DFT results

| Formula | Space group | System | Functional | Remark | Result |
|---|---|---|---|---|---|
| AuI4Li3 | I4/mmm, tetragonal | - | DFT (PBE) | - | lowest q = 0 optical phonon frequency ν_opt (minus sign if imaginary) 27.69 cm⁻¹ |
| InGaSe2 | - | sheet, +2.25% biaxial strain in its plane | PBE0@PBE | - | computed VBM–CBM gap 2.44 eV |
| N2SiZn | P3m1, trigonal | - | DFT (PBE) | - | bulk modulus K 166 GPa |
| SnGe2SiO8 | C2/m | -1% uniaxial strain along [001] | DFT (PBEsol) | - | computed min. direct gap 1.853 eV |
| AgNNa2 | P4/mmm, tetragonal | - | DFT-LDA | doubtful: it includes the strain energy of another functional's geometry | enthalpy of formation 0.12 eV/atom |
| ordered Zr0.5Ti0.5Si | P2_1/m, monoclinic | +1.6% biaxial strain in the (001) plane, other dimensions held | MACE-MPA-0 (machine-learned potential) | - | energy difference ΔE with respect to the unstrained lattice 8.993 meV/atom; average of the two in-plane principal stresses (tension taken as positive) 5.325 GPa |
| GeO | - | atomically thin sheet | DFT (PBEsol) | - | VBM depth below vacuum 5.59 eV |
| AlDy3FeS7 | P6_3, hexagonal | - | DFT (PBE) | - | a-axis length 9.457 Å; length of lattice vector c 6.198 Å |
| MoO9W2 | Cmmm, orthorhombic | - | PET-MAD-S 1.6 (machine-learned potential) | - | bulk modulus K 167 GPa |
| ringwoodite (Mg2O4Si) | - | +5.4% shear strain between [001] and [110] | MACE-MPA-0 (machine-learned potential) | - | energy difference ΔE with respect to the unstrained lattice 10.78 meV/atom; tangential stress 6.557 GPa |
| CdGe4Ni3O8 | Pm, monoclinic | - | DFT (PBE) | not the ground state | average distance from the Ni site to its first coordination shell 2.009 Å |
| ordered W0.5Mo0.5O3 | - | atomically thin sheet, +1.5% uniaxial strain along a shortest lattice vector, other dimensions held | PBEsol+U | - | hole effective mass (harmonic mean over directions) 1.198 m_0 |